LDA predicts that ZrTaPd8 intermetallic in Cmmm has a formation energy of -0.25 eV per atom.
PBEsol predicts that the scandium silicide ScSi2 in I41/amd has a formation energy of -0.46 eV per atom.
r2SCAN+D3(BJ) gives ZnAl2GeO6 in P-3m1 a formation energy of -2.40 eV per atom.
WC gives the barium zirconium palladium antimonide BaZrPd2Sb2 in P-3m1 (remark: doubtful: it includes the strain energy of another functional's geometry) a formation energy of -0.90 eV per atom.
LDA predicts that SrCo2Ga5 intermetallic in Immm (remark: doubtful: it includes the strain energy of another functional's geometry) has a formation energy of -0.41 eV per atom.
PBEsol gives Sc4AlSiNO8 in P21/c a formation energy of -3.14 eV per atom.
PBEsol predicts that the titanium vanadium molybdenum nitride TiVMo2N2 in Amm2 has a formation energy of -0.84 eV per atom.
r2SCAN predicts that the cesium rubidium gold selenide CsRbAu6Se4 in Cm has a formation energy of -0.38 eV per atom.
MACE-MPA-0 (machine-learned potential) gives the palladium indium bismuth antimonide Pd6In2BiSb in P-6m2 a formation energy of -0.34 eV per atom.
r2SCAN gives Ag8Li intermetallic in P-3m1 a formation energy of -0.03 eV per atom.
vdW-DF-cx gives Mn5Co6Ga intermetallic in Cmmm (remark: doubtful: it includes the strain energy of another functional's geometry) a formation energy of -0.07 eV per atom.
PET-OMat-S (machine-learned potential) gives TiFe2Al intermetallic in P4/mmm a formation energy of -0.40 eV per atom.
PET-MAD-S 1.6 (machine-learned potential) predicts that TiSi2C3 in P3m1 (remark: doubtful: it includes the strain energy of another functional's geometry) has a formation energy of 0.43 eV per atom.
PBEsol gives Rb5CuO2Te in P4/mmm a formation energy of -1.06 eV per atom.
rev-vdW-DF2 gives NbMo2S3Se3 in Cm (remark: doubtful: it includes the strain energy of another functional's geometry) a formation energy of -0.91 eV per atom.
N12 predicts that MgSn3Se3Te in Pmm2 has a formation energy of -0.46 eV per atom.
HSE06 gives WSnS2Se2 in P-3m1 (remark: doubtful: it includes the strain energy of another functional's geometry) a formation energy of -0.26 eV per atom.
SevenNet-0+D3(BJ) (machine-learned potential) predicts that TiGeO4 in C2/m has a formation energy of -2.39 eV per atom.
PET-MAD-S 1.6 (machine-learned potential) predicts that NbMoWPt2Si6 in P1 (P1 ordering, 100% unlike pairs) has a formation energy of -0.31 eV per atom.
r2SCAN gives the hafnium zirconium oxide HfZrO4 in P4/nmm a formation energy of -3.80 eV per atom.
vdW-DF-cx gives PdPt3GeSi3 in R3m (remark: doubtful: it includes the strain energy of another functional's geometry) a formation energy of -0.45 eV per atom.
LDA predicts that Ba4HgPb2 in R-3m has a formation energy of -0.64 eV per atom.
PET-OMat-S (machine-learned potential) gives 1T-HfSe2 (remark: doubtful: it includes the strain energy of another functional's geometry) a formation energy of -1.33 eV per atom.
MS0 gives Mn5InAl4 in P4/mmm (remark: doubtful: it includes the strain energy of another functional's geometry) a formation energy of -0.22 eV per atom.
r2SCAN predicts that Ag2HgGeSSe3 in Cm has a formation energy of -0.26 eV per atom.
SevenNet-0 (machine-learned potential) predicts that Sc4AgNi2Zn intermetallic in R-3m has a formation energy of -0.41 eV per atom.
LDA+SOC predicts that the lithium thorium arsenide Li2ThAs2 in P-3m1 has a formation energy of -1.01 eV per atom.
MACE-MPA-0 (machine-learned potential) predicts that Ca2Al3GaSe8 in Pm has a formation energy of -1.17 eV per atom.
r2SCAN+D4 gives BiAsSe3 in R3m a formation energy of -0.24 eV per atom.
PBEsol gives Ca3Fe2O5Cl2 in I4/mmm (remark: doubtful) a formation energy of -2.20 eV per atom.
PBEsol predicts that Ca5Se4Te in I4/m has a formation energy of -1.94 eV per atom.
PET-OMAD-S (machine-learned potential) gives ZrPt7 intermetallic in Fm-3m a formation energy of -0.51 eV per atom.